Calculated properties

CoPtNi2Si4 (space group Amm2), Amm2 order with 50% unlike pairs by SG4 => volume 12 Å³ per atom
MoFeIr2 (space group Pmmm) by TM (remark: not the ground state) => volume 14 Å³ per atom
Ca1 Cu4 Mg1 Sb4 Sr2 (space group C2/m, monoclinic), ε_biax = -1% in the (001) plane by r2SCAN => volume 23 Å³ per atom
Ge1 N4 Y2 Zn1 (space group I-42m, tetragonal) by r2SCAN => volume 15 Å³ per atom